Computed values

formula	symmetry	system	functional	remark	γ$_{surf}$ [J/m2]
(001) epsilon-Ag$_{3}$Sn surface	Pmmn, orthorhombic	-	DFT (r2SCAN)	-	0.68
BiAl2S4	P4/nnc	(100) surface	r2SCAN+rVV10	-	0.39
(11-20) hexagonal LiBeP surface	P6$_{3}$mc, hexagonal	-	r2SCAN+rVV10	-	1.11
(310) tetragonal TaNb$_{2}$B$_{2}$ surface	P4/mbm, tetragonal	-	DFT (r2SCAN)	-	3.51
(0001) rhombohedral KYHf$_{3}$CN$_{4}$ surface	R3m, rhombohedral	-	DFT (r2SCAN)	may be polar	0.80
(102) tetragonal LiAgAl$_{2}$S$_{4}$ surface	I-4, tetragonal	-	r2SCAN+rVV10	-	0.81
(001) monoclinic Tl$_{2}$Pt$_{3}$Sb$_{2}$O$_{12}$ surface	C2/m, monoclinic	-	r2SCAN+rVV10	-	0.12
(011) olivine-type LiNiPO$_{4}$ surface	-	-	r2SCAN+U	-	1.00
La3BiO3Se3	R-3m	(0001) surface	r2SCAN+rVV10	-	0.15
YTcRu	Cmcm	(110) surface	DFT (r2SCAN)	-	1.93
(110) orthorhombic Ir$_{2}$Al$_{3}$ surface	Immm, orthorhombic	-	DFT (r2SCAN)	-	1.42
(11-20) trigonal GaGeCN surface	P3m1, trigonal	-	DFT (r2SCAN)	-	2.17
(11-2) triclinic Tb$_{4}$CoFeAlCrO$_{12}$ surface	P-1, triclinic	-	r2SCAN+rVV10	-	1.84
(001) orthorhombic HfSn$_{2}$SeS$_{3}$ surface	Pnma, orthorhombic	-	r2SCAN+rVV10	-	0.32
(001) tetragonal Y$_{3}$S$_{4}$ surface	I4/mmm, tetragonal	-	DFT (r2SCAN)	-	0.69
(001) tetragonal CaNiN surface	P4$_{2}$/mmc, tetragonal	without spin polarization	DFT (r2SCAN)	-	1.45